Simulation summary

crystal, symmetry, method, net magnetic moment μ [μ_B/atom]
BeTaB, No. 119, r2SCAN meta-GGA, 0.00